Relaxed structures from a DFT study of Te on As's site in Al8SbAs7 (F-43m)

They can include metastable forms and reference structures, such as a clean host or a free molecule. Learned potentials proposed many of the starting structures, and made any amorphous part.

A periodic cell (Al32As27Sb4Te, charge +1), relaxed in r2SCAN:
64
Lattice="0 11.485 0 -11.485 0 0 0 0 11.485" pbc="T T T"
As -2.864 2.871 0.001
As -8.611 8.618 0.001
Al -4.302 1.422 1.415
Al -1.415 4.305 1.414
Al -10.063 7.182 1.413
Al -7.179 10.069 1.413
Al -9.99 1.494 1.491
Al -7.235 4.248 1.476
Al -4.24 7.244 1.471
Al -1.487 9.996 1.486
As -5.746 2.848 2.843
As -8.635 5.738 2.842
As -2.839 5.759 2.839
As -5.725 8.644 2.838
As -2.86 0.012 2.859
As -0.002 2.871 2.863
As -11.471 8.623 2.859
As -8.613 11.482 2.863
Al -7.237 1.482 4.243
Al -10.001 4.247 4.242
Al -4.179 4.191 4.178
Al -1.47 7.244 4.238
Al -7.293 7.304 4.177
Al -4.239 10.011 4.238
Al -1.416 1.422 4.3
Al -10.062 10.069 4.3
As -11.482 0.002 5.737
Sb -5.739 0 5.736
As -8.639 2.844 5.733
As -2.845 2.848 5.745
Sb -11.481 5.744 5.736
Te -5.742 5.741 5.746
As -8.635 8.639 5.744
As -2.838 8.644 5.723
Al -10.067 1.416 7.183
Al -4.247 1.482 7.234
Al -1.478 4.248 7.233
Al -10.001 7.237 7.234
Al -7.236 10.005 7.233
Al -1.415 10.068 7.178
Al -7.303 4.181 7.301
Al -4.176 7.307 7.294
As -8.614 0.005 8.612
As -5.736 2.844 8.638
As -11.479 2.869 8.613
As -8.639 5.748 8.639
As -2.843 5.736 8.634
As -5.747 8.639 8.634
As -0.001 8.618 8.61
As -2.866 11.483 8.61
Al -1.493 1.494 9.987
Al -4.244 4.246 10
Al -7.235 7.237 10
Al -9.987 9.989 9.986
Al -7.184 1.416 10.066
Al -10.067 4.299 10.066
Al -1.416 7.184 10.061
Al -4.301 10.068 10.061
Sb -11.478 0.003 11.475
As -5.738 0.002 11.479
As -8.614 2.869 11.478
As -11.482 5.746 11.479
Sb -5.737 5.744 11.481
As -2.861 8.623 11.472

A periodic cell (Al32As27Sb4Te, charge -1), relaxed in r2SCAN with forces of up to 0.20 eV/Å left:
64
Lattice="0 11.485 0 -11.485 0 0 0 0 11.485" pbc="T T T"
As -2.871 2.876 0.021
As -8.609 8.613 0.021
As -2.853 8.629 0.035
Al -4.317 1.422 1.416
Al -1.408 4.314 1.408
Al -10.059 7.167 1.418
Al -7.169 10.075 1.407
Al -9.995 1.488 1.483
Al -7.241 4.241 1.471
Al -4.236 7.247 1.501
Al -1.492 9.991 1.532
As -5.76 2.847 2.841
As -8.635 5.722 2.841
As -2.85 5.726 2.841
As -5.757 8.634 2.841
As -2.871 0.031 2.869
As -0.003 2.864 2.858
As -11.453 8.612 2.869
As -8.619 11.48 2.858
Al -7.243 1.478 4.238
Al -10.006 4.241 4.239
Al -4.249 4.219 4.205
Al -7.265 7.236 4.204
Al -1.484 7.233 4.219
Al -4.25 10 4.22
Al -1.408 1.41 4.312
Al -10.072 10.074 4.311
Sb -5.738 0.001 5.748
As -8.64 2.844 5.72
As -2.856 2.849 5.707
Sb -11.483 5.746 5.748
As -8.634 8.627 5.707
As -2.869 8.614 5.655
Te -5.685 5.802 5.776
As -0.03 11.451 5.775
Al -10.071 1.412 7.155
Al -4.246 1.523 7.238
Al -7.263 4.22 7.22
Al -1.479 4.206 7.226
Al -9.962 7.238 7.239
Al -7.278 10.005 7.226
Al -1.513 9.971 7.235
Al -3.554 7.932 7.937
As -8.621 0.034 8.606
As -2.876 0.048 8.614
As -11.449 2.863 8.605
As -5.763 2.864 8.623
As -8.619 5.72 8.622
As -2.824 5.663 8.616
As -11.438 8.607 8.616
As -5.823 8.658 8.614
Al -1.5 1.531 9.983
Al -4.236 4.234 9.986
Al -7.251 7.247 9.986
Al -1.492 7.225 9.992
Al -9.955 9.984 9.983
Al -4.253 9.987 9.986
Al -7.171 1.417 10.066
Al -10.064 4.311 10.066
As -8.618 2.864 11.473
Sb -5.734 5.75 11.474
As -0.003 5.769 11.464
As -5.712 11.476 11.461
Sb -0.009 11.476 11.468

A periodic cell (Al32As27Sb4Te, charge +1), relaxed in r2SCAN:
64
Lattice="0 11.485 0 -11.485 0 0 0 0 11.485" pbc="T T T"
As -8.609 8.611 0.001
Al -4.172 1.309 1.3
Al -1.407 4.313 1.426
Al -7.368 4.374 1.365
Al -10.064 7.187 1.423
Al -7.17 10.037 1.427
Al -10.006 1.492 1.494
Al -4.24 7.26 1.494
Al -1.48 9.977 1.484
As -2.838 5.763 2.847
Te -5.741 2.865 2.873
As -0.004 2.871 2.869
As -8.642 5.775 2.889
As -11.476 8.614 2.866
As -5.748 8.613 2.869
As -8.644 11.447 2.85
As -2.842 11.468 2.882
Al -10.006 4.246 4.248
Al -4.244 9.975 4.24
Al -1.413 1.43 4.31
Al -7.171 7.187 4.311
Al -1.479 7.252 4.252
Al -10.067 10.035 4.319
Al -7.377 1.366 4.373
Al -4.172 4.44 4.43
Sb -11.48 5.75 5.746
As -8.612 8.612 5.736
As -2.867 8.616 5.746
As -11.483 11.481 5.744
As -8.643 2.888 5.777
As -2.843 2.857 5.757
As -5.75 5.763 5.763
Sb -5.719 11.461 5.761
Al -10.067 1.421 7.19
Al -4.246 1.498 7.25
Al -7.17 4.31 7.188
Al -1.481 4.255 7.248
Al -9.985 7.24 7.242
Al -4.305 7.189 7.184
Al -7.243 9.979 7.245
Al -1.429 10.05 7.173
As -8.612 0.003 8.612
As -11.477 2.872 8.61
As -5.748 2.87 8.612
As -8.609 5.737 8.613
As -2.865 5.755 8.608
As -5.737 8.613 8.611
As -0.003 8.615 8.61
As -2.868 11.476 8.607
Al -7.172 1.428 10.037
Al -1.481 1.485 9.97
Al -4.239 4.243 9.965
Al -10.064 4.314 10.036
Al -7.237 7.242 9.98
Al -1.426 7.176 10.048
Al -9.985 9.982 9.984
Al -4.306 10.04 10.036
As -8.642 2.851 11.451
As -2.837 2.891 11.46
As -11.479 5.747 11.476
Sb -5.707 5.763 11.46
As -2.864 8.616 11.469
Sb -11.481 11.48 11.474
As -5.751 11.462 11.46

A periodic cell (Al64As55Sb8Te, charge +1), relaxed in r2SCAN:
128
Lattice="-11.485 0 11.485 0 11.485 11.485 -11.485 11.485 0" pbc="T T T"
As -2.873 2.87 0.006
Sb -5.744 5.741 0.001
As -8.645 11.452 2.85
As -2.872 0.005 2.871
As -5.736 2.871 2.871
As -0.017 2.871 2.87
As -8.611 5.747 2.871
As -2.873 5.736 2.871
As -11.479 8.614 2.866
As -5.748 8.605 2.87
Al -4.312 4.31 4.31
Al -7.175 7.169 4.313
Al -10.071 10.037 4.319
Al -12.923 12.914 4.314
Sb -5.743 0.001 5.741
As -8.611 2.871 5.746
As -2.872 2.871 5.736
Sb -11.478 5.743 5.744
As -5.742 5.741 5.741
Sb -0.006 5.748 5.748
As -14.355 8.617 5.749
As -8.611 8.613 5.737
As -11.487 11.484 5.743
As -2.869 8.609 5.751
Sb -5.715 11.464 5.763
As -8.644 14.374 5.774
Al -7.176 4.315 7.168
Al -9.988 7.241 7.239
Al -4.315 7.172 7.173
Al -7.24 9.982 7.246
Al -12.914 10.053 7.176
Al -10.071 12.909 7.191
Al -15.73 12.978 7.231
Al -12.983 15.731 7.235
As -11.479 2.865 8.615
As -5.749 2.869 8.605
As -14.356 5.748 8.617
As -8.612 5.737 8.612
As -2.87 5.748 8.613
As -17.225 8.614 8.613
As -11.489 8.613 8.614
As -5.736 8.613 8.614
As -0.005 8.613 8.613
As -14.356 11.478 8.611
As -8.611 11.49 8.614
As -2.87 11.475 8.617
As -11.479 14.36 8.612
As -5.747 14.357 8.622
As -8.616 17.223 8.617
Al -10.071 4.322 10.034
Al -7.242 7.248 9.98
Al -15.787 10.038 10.037
Al -9.989 9.99 9.987
Al -18.656 12.918 10.03
Al -12.96 12.971 9.972
Al -15.735 15.727 9.969
Al -12.915 7.177 10.053
Al -4.315 10.055 10.056
Al -7.175 12.915 10.058
Al -10.051 15.793 10.056
Al -12.915 18.66 10.053
As -8.647 2.852 11.451
As -11.488 5.742 11.485
Sb -5.72 5.763 11.464
As -14.356 8.611 11.48
As -8.612 8.615 11.489
As -2.871 8.613 11.478
As -17.239 11.461 11.461
Sb -11.479 11.484 11.484
As -5.742 11.486 11.486
Sb -0.007 11.477 11.478
As -14.329 14.367 11.466
As -8.611 14.355 11.48
As -11.481 17.228 11.482
As -8.617 20.093 11.487
Al -15.66 12.785 12.786
Al -18.863 15.861 12.849
Al -12.924 4.315 12.914
Al -10.071 7.193 12.906
Al -18.657 10.03 12.916
Al -7.175 10.06 12.914
Al -4.313 12.918 12.918
Al -12.892 15.793 12.92
Al -10.051 18.656 12.919
Al -15.731 7.232 12.977
Al -12.96 9.973 12.97
Al -21.504 12.98 12.979
Al -9.983 12.978 12.977
Al -7.235 15.731 12.981
Al -15.735 18.743 12.987
Al -12.984 21.477 12.982
As -14.327 17.247 14.346
As -8.645 5.774 14.372
As -11.479 8.612 14.361
As -5.748 8.623 14.358
As -14.329 11.465 14.37
As -8.611 11.48 14.355
Te -17.224 14.359 14.356
As -11.48 14.355 14.357
Al -12.983 7.235 15.73
Al -15.733 9.968 15.727
Al -7.235 12.982 15.73
Al -21.502 15.732 15.731
Al -9.983 15.736 15.735
Al -12.96 18.742 15.743
Al -15.73 21.482 15.736
Al -10.049 10.057 15.791
Al -12.891 12.919 15.794
Al -18.655 18.68 15.793
Al -18.861 12.849 15.86
Al -15.657 15.927 15.928
As -8.614 8.615 17.222
As -11.479 11.482 17.229
As -14.328 14.343 17.249
As -17.236 17.251 17.252
Al -12.915 10.054 18.658
Al -10.05 12.921 18.655
Al -15.733 12.985 18.745
Al -12.96 15.744 18.74
Al -18.655 15.796 18.681
Al -21.474 18.723 18.722
Al -15.787 18.677 18.676
Al -18.719 21.477 18.719
As -8.615 11.487 20.094
Al -12.984 12.982 21.477
Al -15.731 15.736 21.481
Al -18.72 18.721 21.476
Al -21.475 21.474 21.473

A periodic cell (Al32As27Sb4Te, charge +1), relaxed in HSE06:
64
Lattice="0 11.485 0 -11.485 0 0 0 0 11.485" pbc="T T T"
As -8.609 8.612 0.002
Al -4.179 1.308 1.301
Al -1.409 4.313 1.425
Al -7.366 4.369 1.369
Al -10.063 7.188 1.426
Al -7.171 10.038 1.43
Al -10.004 1.494 1.494
Al -4.24 7.252 1.496
Al -1.48 9.976 1.485
Te -5.737 2.869 2.872
As -0.006 2.872 2.868
As -8.638 5.773 2.885
As -2.84 5.758 2.854
As -11.475 8.614 2.867
As -5.746 8.613 2.867
As -8.642 11.45 2.853
As -2.844 11.471 2.877
Al -10.003 4.245 4.245
Al -4.245 9.977 4.24
Al -1.414 1.429 4.309
Al -7.171 7.188 4.309
Al -1.48 7.253 4.252
Al -10.067 10.035 4.316
Al -7.373 1.37 4.368
Al -4.178 4.438 4.432
Sb -11.482 5.746 5.742
As -8.611 8.614 5.735
As -2.868 8.616 5.747
As -11.482 11.482 5.742
As -8.641 2.886 5.774
As -2.844 2.862 5.753
As -5.75 5.766 5.761
Sb -5.722 11.465 5.76
Al -10.067 1.422 7.188
Al -4.245 1.499 7.247
Al -7.17 4.309 7.186
Al -1.48 4.253 7.249
Al -9.986 7.238 7.239
Al -4.305 7.188 7.185
Al -7.241 9.979 7.246
Al -1.429 10.051 7.173
As -8.611 0.005 8.611
As -11.475 2.872 8.61
As -5.747 2.871 8.611
As -8.609 5.736 8.612
As -2.866 5.753 8.61
As -5.734 8.613 8.611
As -0.003 8.614 8.61
As -2.868 11.477 8.607
Al -7.17 1.429 10.038
Al -1.48 1.486 9.971
Al -4.241 4.243 9.971
Al -10.064 4.314 10.037
Al -7.238 7.244 9.979
Al -1.427 7.175 10.049
Al -9.986 9.985 9.986
Al -4.304 10.039 10.036
As -8.639 2.853 11.45
As -2.84 2.884 11.465
As -11.478 5.748 11.477
Sb -5.715 5.762 11.462
As -2.866 8.614 11.471
Sb -11.481 11.481 11.477
As -5.749 11.461 11.459

A periodic cell (Al32As27Sb4Te, net moment 1 μB), relaxed in HSE06:
64
Lattice="0 11.485 0 -11.485 0 0 0 0 11.485" pbc="T T T"
Al -4.172 1.315 1.3
Al -1.422 4.305 1.431
Al -7.377 4.364 1.373
Al -10.057 7.195 1.425
Al -7.179 10.033 1.431
Al -9.994 1.504 1.497
Al -4.235 7.263 1.497
Al -1.49 9.972 1.488
As -2.839 5.765 2.847
As -8.638 11.453 2.846
Te -5.728 2.874 2.866
As -0.005 2.876 2.861
As -8.64 5.783 2.881
As -11.472 8.618 2.86
As -5.747 8.617 2.861
As -2.846 11.477 2.873
Al -9.994 4.24 4.233
Al -1.487 7.263 4.24
Al -4.238 9.972 4.229
Al -1.423 1.44 4.297
Al -7.18 7.197 4.3
Al -10.061 10.033 4.306
Al -7.378 1.383 4.355
Al -4.17 4.438 4.424
As -11.483 0.002 5.735
As -2.845 2.864 5.746
Sb -11.482 5.748 5.736
As -8.613 8.618 5.726
As -2.866 8.621 5.742
As -8.638 2.892 5.769
As -5.75 5.77 5.757
Sb -5.724 11.468 5.753
Al -10.06 1.432 7.188
Al -7.179 4.306 7.19
Al -9.981 7.247 7.24
Al -4.297 7.197 7.186
Al -7.252 9.976 7.247
Al -1.436 10.047 7.176
Al -4.238 1.508 7.251
Al -1.49 4.25 7.25
As -8.613 0.012 8.605
As -11.471 2.878 8.604
As -5.747 2.876 8.606
As -8.609 5.741 8.605
As -2.867 5.76 8.605
As -5.732 8.617 8.604
As -0.003 8.619 8.604
As -2.866 11.481 8.602
Al -7.18 1.438 10.026
Al -1.486 1.498 9.959
Al -4.235 4.241 9.96
Al -10.058 4.313 10.027
Al -1.434 7.183 10.039
Al -7.246 7.255 9.967
Al -9.98 9.982 9.975
Al -4.297 10.035 10.025
As -8.641 2.857 11.439
Sb -11.482 0.001 11.474
As -2.84 2.89 11.457
As -11.481 5.75 11.474
Sb -5.719 5.764 11.458
As -8.609 8.617 11.481
As -2.866 8.617 11.462
As -5.749 11.465 11.452

A periodic cell (Al32As27Sb4Te, charge +1), relaxed in DD-RSH-CAM:
64
Lattice="0 11.485 0 -11.485 0 0 0 0 11.485" pbc="T T T"
As -8.609 8.612 0.003
Al -4.181 1.31 1.303
Al -1.409 4.312 1.425
Al -7.364 4.367 1.371
Al -10.063 7.187 1.426
Al -7.171 10.038 1.43
Al -10.004 1.495 1.495
Al -4.24 7.253 1.496
Al -1.48 9.976 1.486
Te -5.738 2.869 2.872
As -0.007 2.872 2.868
As -8.638 5.772 2.886
As -2.84 5.758 2.854
As -11.475 8.614 2.867
As -5.746 8.613 2.867
As -8.641 11.451 2.853
As -2.845 11.472 2.877
Al -10.003 4.244 4.245
Al -4.245 9.977 4.239
Al -1.414 1.429 4.309
Al -7.171 7.187 4.309
Al -1.48 7.253 4.251
Al -10.067 10.035 4.316
Al -7.371 1.372 4.366
Al -4.18 4.436 4.429
Sb -11.482 5.746 5.742
As -8.611 8.614 5.734
As -2.868 8.616 5.747
As -11.482 11.482 5.741
As -8.64 2.886 5.773
As -2.844 2.861 5.752
As -5.75 5.765 5.761
Sb -5.721 11.466 5.759
Al -10.067 1.422 7.188
Al -4.245 1.5 7.247
Al -7.17 4.309 7.185
Al -1.48 4.253 7.248
Al -9.986 7.238 7.239
Al -4.305 7.187 7.185
Al -7.241 9.979 7.245
Al -1.429 10.051 7.173
As -8.611 0.006 8.611
As -11.475 2.872 8.61
As -5.747 2.871 8.611
As -8.609 5.735 8.612
As -2.866 5.753 8.61
As -5.735 8.613 8.611
As -0.003 8.614 8.61
As -2.869 11.477 8.607
Al -7.17 1.429 10.038
Al -1.48 1.487 9.971
Al -4.241 4.243 9.971
Al -10.064 4.313 10.037
Al -7.238 7.243 9.98
Al -1.428 7.175 10.049
Al -9.985 9.985 9.986
Al -4.305 10.039 10.036
As -8.638 2.853 11.451
As -2.841 2.885 11.465
As -11.477 5.748 11.477
Sb -5.714 5.761 11.463
As -2.866 8.615 11.471
Sb -11.481 11.481 11.477
As -5.749 11.461 11.46

A periodic cell (Al32As27Sb4Te, net moment 1 μB), relaxed in DD-RSH-CAM:
64
Lattice="0 11.485 0 -11.485 0 0 0 0 11.485" pbc="T T T"
Al -4.174 1.316 1.301
Al -1.421 4.306 1.43
Al -7.375 4.363 1.374
Al -10.057 7.194 1.425
Al -7.179 10.033 1.431
Al -9.994 1.504 1.497
Al -4.235 7.263 1.497
Al -1.49 9.973 1.488
As -2.84 5.764 2.846
As -8.638 11.453 2.846
Te -5.729 2.874 2.866
As -0.005 2.876 2.861
As -8.639 5.782 2.881
As -11.472 8.618 2.86
As -5.748 8.617 2.861
As -2.846 11.479 2.874
Al -9.994 4.241 4.233
Al -1.487 7.262 4.24
Al -4.238 9.972 4.229
Al -1.423 1.44 4.298
Al -7.18 7.196 4.3
Al -10.061 10.034 4.306
Al -7.376 1.384 4.354
Al -4.173 4.436 4.422
As -11.482 0.002 5.735
As -2.846 2.863 5.745
Sb -11.482 5.749 5.736
As -8.613 8.618 5.726
As -2.866 8.621 5.742
As -8.637 2.892 5.769
As -5.75 5.769 5.756
Sb -5.723 11.468 5.753
Al -10.061 1.432 7.188
Al -1.49 4.25 7.249
Al -7.179 4.306 7.19
Al -9.981 7.247 7.24
Al -4.298 7.196 7.186
Al -7.251 9.976 7.246
Al -1.436 10.047 7.175
Al -4.238 1.508 7.251
As -8.613 0.013 8.605
As -11.471 2.878 8.604
As -5.747 2.876 8.606
As -8.609 5.741 8.605
As -2.867 5.761 8.605
As -5.732 8.617 8.604
As -0.003 8.619 8.604
As -2.866 11.481 8.602
Al -7.179 1.438 10.027
Al -1.486 1.498 9.959
Al -4.235 4.241 9.96
Al -10.058 4.313 10.028
Al -1.434 7.183 10.039
Al -7.245 7.254 9.968
Al -9.98 9.982 9.975
Al -4.298 10.035 10.025
As -8.64 2.857 11.439
Sb -11.482 0.001 11.474
As -2.841 2.89 11.457
As -11.481 5.75 11.473
Sb -5.718 5.764 11.459
As -8.608 8.617 11.481
As -2.866 8.618 11.462
As -5.749 11.465 11.452
